First-principles data

Calculations on a C atom (bonded to 3 H and N; one of 8 alike) of intact adsorbed Sn(NMe2)4 on hydroxyl-covered monoclinic ZrO₂(-111) with a bridging OH density of 4.5 × 10¹⁴ cm⁻² (surface coverage 0.75 nm⁻²) with r2SCAN+rVV10 (remark: a bond of the surface opens) yield a bond length C-H of 1.09 Å, a bond length C-N of 1.47 Å and a height above the adsorbate-free surface's top heavy atom of 1.5 Å.

Calculations on a C atom (in C5H5Mg; bonded to H, 2 C and Mg; one of 3 alike) of the adsorbed product of the step N-H* + MgCp2 → N-Mg(C5H5)* + CpH on AlN(10-10) slab with each top Al terminated by a single NH₂ and each top N by a single H (surface coverage 1.08 nm⁻²) with r2SCAN+rVV10 (remark: the product may have lower forms) yield a bond length C-H of 1.08 Å, a shortest bond length C-C of 1.42 Å, a longest bond length C-C of 1.43 Å, a bond length C-Mg of 2.30 Å and a height above the adsorbate-free surface's top heavy atom of 2.2 Å.

With r2SCAN+rVV10, we obtain for a C atom (bonded to 3 H and Si; one of 3 alike) of intact adsorbed SiMe3F on HfO₂ (amorphous, 6.7 surface OH per nm²) (surface coverage 0.84 nm⁻²) (remark: one small patch, and a learned potential made the glass) a bond length C-H of 1.09 Å, a bond length C-Si of 1.85 Å and a height above the adsorbate-free surface's top heavy atom of 0.0 Å.

Calculations on a C atom (bonded to 3 H and C) of intact adsorbed EtNH2 on Al₂O₃ (amorphous, 7.2 surface OH per nm²) (surface coverage 0.90 nm⁻²) with r2SCAN+rVV10 (remark: one small patch, and a learned potential made the glass; the surface is metastable, as it has a lower form) yield a bond length C-H of 1.09 Å, a bond length C-C of 1.52 Å and a height above the adsorbate-free surface's top heavy atom of 2.0 Å.